Simulation summary

Calculations on a shorted capacitor of polar (Pca21) Hf0.5Zr0.5O2 (001) between Ti-ended TiN(111) electrodes (8 cation planes thick, ordered alloy, rock-salt TiN strained to fit the film, abrupt single-domain model, polarization counted from cubic fluorite, with 1/2 N added for each outermost cation at its top interface, polarized away from the top interface, planes counted from the interface that the polarization points away from) with r²SCAN+rVV10 (remark: not checked against measurements; the film became distorted at an interface) yield an out-of-plane polar cation–anion displacement in cation layer 2 of 0.23 Å, an out-of-plane polar cation–anion displacement in cation layer 3 of 0.25 Å, an out-of-plane polar cation–anion displacement in cation layer 4 of 0.25 Å, an out-of-plane polar cation–anion displacement in cation layer 5 of 0.25 Å, an out-of-plane polar cation–anion displacement in cation layer 6 of 0.25 Å and an out-of-plane polar cation–anion displacement in cation layer 7 of 0.17 Å.